MgNpO4 in Cmmm by r2SCAN shifted to the HSE06 gap -> index of refraction along a at a wavelength of 589 nm 2.26, real part of the refractive index for E ∥ b at 589 nm 1.94, refractive index at 589 nm for light polarized along c 2.33
Be(NH3)4Cl2 in Pna21 by r2SCAN+rVV10 shifted to the HSE06 gap -> index of refraction along a at a wavelength of 589 nm 1.59, real part of the refractive index for E ∥ b at 589 nm 1.59, refractive index at 589 nm for light polarized along c 1.60
Ca2EuBi2 in P-3m1 by r2SCAN+rVV10 shifted to the HSE06 gap -> n_o(589 nm) 2.79, refractive index at 589 nm for light polarized along c 3.12
Ni2CoTi3(PO4)6 in P1 by r2SCAN+U shifted to the HSE06 gap -> n(589 nm) at 55° from the a axis 1.91, principal refractive index at 589 nm (54° from b) 1.91, 589 nm refractive index for polarization 34° off the c-axis 1.94
CrAsTe in Pca21 by r2SCAN shifted to the HSE06 gap -> index of refraction along a at a wavelength of 589 nm 5.08, real part of the refractive index for E ∥ b at 589 nm 4.94, refractive index at 589 nm for light polarized along c 5.07
Pu4MoO10 in R-3m by r2SCAN shifted to the HSE06 gap -> n_o(589 nm) 2.96, refractive index at 589 nm for light polarized along c 3.00
titanium disulfide in R-3m by r2SCAN+rVV10 shifted to the HSE06 gap -> n_o(589 nm) 4.21, refractive index at 589 nm for light polarized along c 3.09; vs experiment: TiS2 (P-3m1): refractive index = 3.79 (at 589 nm, only one index listed), refractive index = 3.7
BaNb(PO4)2 in C2/m by r2SCAN shifted to the HSE06 gap -> 589 nm refractive index for polarization 28° off the c-axis 1.73, refractive index at 589 nm nearly normal to the ac plane 1.77, n(589 nm) at 33° from the a axis 1.80
PbHf(AsO4)2 in C2/m by r2SCAN shifted to the HSE06 gap -> real part of the refractive index for E ∥ b at 589 nm 1.85, index of refraction at 589 nm approximately perpendicular to the bc-plane 1.89, 589 nm refractive index for polarization 7° off the c-axis 1.92
SrCdOS in P63mc by r2SCAN shifted to the HSE06 gap -> n_o(589 nm) 2.20, refractive index at 589 nm for light polarized along c 2.13
Sr2TeBrCl in C2/m by r2SCAN+rVV10 shifted to the HSE06 gap -> n(589 nm) at 47° from the a axis 1.92, 589 nm refractive index for polarization 30° off the c-axis 1.98, real part of the refractive index for E ∥ b at 589 nm 2.01
Cs2PdHg2H4 in I4/mmm by r2SCAN shifted to the HSE06 gap -> n_o(589 nm) 2.26, refractive index at 589 nm for light polarized along c 1.15
C18H32N8O6PtS4 in P-1 by r2SCAN+rVV10 shifted to the HSE06 gap -> principal refractive index at 589 nm (43° from b) 1.44, n(589 nm) at 32° from the a axis 1.79, 589 nm refractive index for polarization 37° off the c-axis 2.99
NaPbYF6 in P42nm by r2SCAN shifted to the HSE06 gap -> n_o(589 nm) 1.54, refractive index at 589 nm for light polarized along c 1.57
PaFeH6 in R-3m by r2SCAN shifted to the HSE06 gap -> n_o(589 nm) 3.11, refractive index at 589 nm for light polarized along c 3.17
Cs2BaCu2Cl6 in C2/m by r2SCAN+rVV10 shifted to the HSE06 gap -> 589 nm refractive index for polarization 10° off the c-axis 1.71, real part of the refractive index for E ∥ b at 589 nm 1.72, index of refraction at 589 nm approximately perpendicular to the bc-plane 1.74
NaNi2NpO6 in R3 by r2SCAN+U shifted to the HSE06 gap -> n_o(589 nm) 2.42, refractive index at 589 nm for light polarized along c 2.37
C2H8CoMoN2O4 in P21/c by r2SCAN+rVV10 shifted to the HSE06 gap -> n(589 nm) for E ⊥ bc 1.80, real part of the refractive index for E ∥ b at 589 nm 1.83, refractive index at 589 nm for light polarized along c 1.86
C2HN3PbS in Pbca by r2SCAN+rVV10 shifted to the HSE06 gap -> index of refraction along a at a wavelength of 589 nm 2.18, real part of the refractive index for E ∥ b at 589 nm 2.25, refractive index at 589 nm for light polarized along c 2.35
cesium auride oxide in P63/mmc by r2SCAN+rVV10 shifted to the HSE06 gap -> n_o(589 nm) 2.26, refractive index at 589 nm for light polarized along c 2.42
Bi3AsO7 in P-1 by r2SCAN shifted to the HSE06 gap -> n(589 nm) at 23° from the a axis 2.33, principal refractive index at 589 nm (43° from b) 2.37, 589 nm refractive index for polarization 7° off the c-axis 2.43
RbInVBr6 in P-31c by r2SCAN+U+rVV10 shifted to the HSE06 gap -> n_o(589 nm) 1.94, refractive index at 589 nm for light polarized along c 1.84
RaP3 in C2/m by r2SCAN+rVV10 shifted to the HSE06 gap -> n(589 nm) for E ⊥ bc 3.26, real part of the refractive index for E ∥ b at 589 nm 3.54, refractive index at 589 nm for light polarized along c 3.73
cesium hexafluoroaurate in R-3 by r2SCAN shifted to the HSE06 gap -> n_o(589 nm) 1.69, refractive index at 589 nm for light polarized along c 1.70